PBE run on ordered Zr₀.₂₅Ti₀.₇₅N (space group C2/m) finished: unit-cell edge length a = 10.18 Å, unit-cell edge length b = 3.072 Å, unit cell dimension c = 5.343 Å, calculated density = 5.872 g/cc, average nearest-neighbor distance = 2.117 Å, β (conventional cell) = 99.95 degrees
PBE run on bcc antimony finished: DOS within ~0.2 eV of EF = 0.635 states/eV per atom, mean Fermi speed = 13.98 10⁵ m/s
PBE run on MnFeCo3Pt3 (space group P4mm), on the lattice of MnFeCo3Ni3 finished: net magnetization = 1.2 Bohr magnetons per atom
revPBE run on ordered KTa₀.₅Nb₀.₅O₃ (space group P4mm), +2% biaxial strain in (001), no Poisson relaxation finished: average electron effective mass = 0.44 m_e
PET-OMAD-S (machine-learned potential) run on LaBiAl2O6 (space group R32), -0.75% biaxial strain in the (0001) plane finished: energy relative to the unstrained structure = 1.733 meV atom⁻¹, direction-averaged in-plane stress σip (positive for tension) = -3.402 GPa
SCAN run on ZrWS₃Te (space group P3m1) (remark: doubtful: it includes the strain energy of another functional's geometry) finished: formation enthalpy = -0.9 eV per atom
CHGNet 0.3.0 (machine-learned potential) run on GdTaO4 (space group P2/c) finished: lowest zone-centre optic mode frequency (negative when imaginary) = 86.82 cm^-1
LDA (VWN) run on PdIrAl₄ (space group P4/mmm) finished: DOS within ~0.2 eV of EF = 0.435 states/eV per atom